DFT results

| compound | space group | case | functional | remark | total energy with respect to the Cm-ordered phase [meV/atom] |
|---|---|---|---|---|---|
| monoclinic BaAg<sub>2</sub>SiS<sub>3</sub>Se | P2<sub>1</sub>, no. 4 | - | vdW-DF-C09 | doubtful: it includes the strain energy of another functional's geometry | 0.062 |
| triclinic PtPdSe<sub>3</sub>S | P-1, no. 2 | P-1 configuration, 42% heteroatomic pairs | MACE-MPA-0 (machine-learned potential) | doubtful: it includes the strain energy of another functional's geometry | 4.948 |
| triclinic Cd<sub>2</sub>Zn<sub>2</sub>Hg<sub>2</sub>S<sub>3</sub>Se<sub>3</sub> | P1, no. 1 | P1 configuration, 50% heteroatomic pairs | HSE06 hybrid DFT | doubtful: it includes the strain energy of another functional's geometry | -0.162 |
| In4AlP3SbAs | Cc | P1 order with 100% unlike pairs | DFT-LDA | doubtful: it includes the strain energy of another functional's geometry | 0.179 |
| monoclinic GaAlBSb<sub>3</sub> | Cc, no. 9 | P1 configuration, 71% heteroatomic pairs | PBE0 | doubtful: it includes the strain energy of another functional's geometry | -20.81 |
| ZrTeSe | P1 | P1 order with 54% unlike pairs | HSE06 hybrid DFT | doubtful: it includes the strain energy of another functional's geometry | 23.00 |
| triclinic Ag<sub>3</sub>AuSb<sub>4</sub>Te<sub>4</sub> | P-1, no. 2 | P-1 configuration, 50% heteroatomic pairs | r2SCAN meta-GGA | doubtful: it includes the strain energy of another functional's geometry | -2.145 |
| triclinic calcium zinc oxide (CaZn<sub>3</sub>O<sub>4</sub>) | P1, no. 1 | P1 configuration, 42% heteroatomic pairs | DFT (PBEsol) | doubtful: a label or description may not fit the structure that was computed | 0.000 |
| FeCo3Pd | P-1 | P-1 order with 75% unlike pairs | EAM (force field) | - | -1.807 |
| LiCdInTe2Se | P1 | P1 order with 50% unlike pairs | r2SCAN meta-GGA | - | 25.69 |
| orthorhombic Al<sub>2</sub>Ga<sub>2</sub>N<sub>2</sub>PAs | Amm2, no. 38 | Amm2 configuration, 67% heteroatomic pairs | r²SCAN0 | doubtful: it includes the strain energy of another functional's geometry | -4.144 |
| Cu2GeS3TeZn | P1 | ordering with P1 symmetry, 42% of pairs unlike | r2SCAN meta-GGA | - | 6.880 |
| triclinic HfZrS<sub>2</sub>Se<sub>2</sub> | P1, no. 1 | - | r2SCAN meta-GGA | doubtful: it includes the strain energy of another functional's geometry | 0.055 |
| triclinic Sn<sub>2</sub>BiSbTe<sub>5</sub> | P1, no. 1 | P1 configuration, 67% heteroatomic pairs | BLYP | doubtful: it includes the strain energy of another functional's geometry | 4.917 |
| Ti2Nb4Ni9 | P-1 | - | GAM | doubtful: it includes the strain energy of another functional's geometry | -0.200 |
| monoclinic Ga<sub>4</sub>TeS<sub>3</sub> | C2/m, no. 12 | P1 configuration, 44% heteroatomic pairs | r²SCAN+D3(BJ) | doubtful: it includes the strain energy of another functional's geometry | -12.21 |